DFT results

- Ga2Se5 (space group C2/m), sheet, 1 layer: HSE06+D3 electron affinity 3.65 eV
- RbFr₂Sb (space group P6₃/mmc, no. 194), (0001) surface plane, t_film = 12.0 Å: mBEEF electron affinity 1.66 eV
- Bi₂Sb₂S₃Te₃ (space group P2/m, no. 10), isolated sheet, 3L: vdW-DF-cx electron affinity 5.01 eV
- ZnCdSe₂ (space group Pmn2₁, no. 31), (100) surface plane, t_film = 4.1 Å: HSE06 hybrid DFT electron affinity 3.25 eV
- TlCO2H, (001) film, about 9 Å thick: HISS electron affinity 2.92 eV
- Sr2CaBN3 (space group P4/mmm), (110) surface, 7.8 Å film: HSE06 hybrid DFT electron affinity 1.41 eV
- LuLiSTe (space group P3m1, no. 156), (112̄0) surface plane, t_film = 6.1 Å: r2SCAN+D3(BJ)+SOC electron affinity 3.10 eV
- YLiI₄ (space group P2/m, no. 10), isolated sheet, number of layers: 1: r2SCAN+D3(BJ) electron affinity 3.96 eV
- In₂CuAgS₄ (space group I4̄2m, no. 121), (100) surface plane, t_film = 11.3 Å: vdW-DF3-opt2 electron affinity 5.58 eV
- BiKSeTe (space group R3m, no. 160), (112̄0) surface plane, t_film = 6.6 Å: r2SCAN meta-GGA electron affinity 3.35 eV
- Rb2NaP (space group P63/mmc), (10-10) surface, 13.7 Å film: BLYP electron affinity 1.15 eV
- Mg2Zn3Se4Te (space group R3m), (11-20) surface, 4.1 Å film: DFT (PBEsol) electron affinity 3.36 eV
- CaBa₄Te₅, film, in (112̄0) orientation,, approx. thickness: 10 Å, orientation: {110} (parent cubic basis), substitution: Sr for outermost Ba: r2SCAN meta-GGA electron affinity 2.56 eV
- Sr3SeTe2 (space group Immm), (001) surface, 13.8 Å film: HSE06 hybrid DFT electron affinity 2.53 eV
- Bi₅Sb₇ (space group Cm, no. 8), (010) surface plane, t_film = 19.9 Å: PBEsol+D3(BJ) electron affinity 4.20 eV
- SrAs2O6 (space group P63/mcm), (10-11) surface, 7.9 Å film: r2SCAN+D3(BJ) electron affinity 3.52 eV